First-principles data

| Formula | Symmetry | Case | Method | Remark | Result |
|---|---|---|---|---|---|
| ZrVNi2Ge4 | P4mm | on the lattice of ZrTiNi2Ge4 | DFT (r2SCAN) | - | DOS within ~0.2 eV of E_F 0.521 states/eV per atom; spin polarization near the Fermi level -23.37 %; largest single-site spin moment (m_max) 1.196 μB |
| V2Zr2CN3 | Pm | - | PET-MAD-S 1.6 (machine-learned potential) | - | average volume per atom 11 A^3/atom |
| AuIrPdTi | I-4m2 | - | DFT (PBEsol) | without LO-TO splitting | highest phonon wavenumber at q = 0 (without LO–TO splitting) 220 cm^-1 |
| PbLaO | P4/nmm | - | DFT (r2SCAN) | - | maximum phonon frequency at Γ (simulation cell) 490.9 cm^-1 |
| GaIn2N3 | P-3m1 | under uniaxial strain of -0.75% in the [0001] direction | DFT (r2SCAN) | - | average volume per atom 12 A^3/atom |
| In2TlH3F6 | C2/m | - | DFT (LDA) | - | average volume per atom 18 A^3/atom |
| Rh2Ta | Cmcm | under biaxial strain of -2.4% in the (010) plane | DFT (r2SCAN) | without LO-TO splitting | highest phonon wavenumber at q = 0 (without LO–TO splitting) 244 cm^-1 |
| AlScN2 | C2/m | - | hybrid DFT (HSE06) | - | lowest optical phonon frequency at Γ (imaginary shown as negative) 208.8 cm^-1 |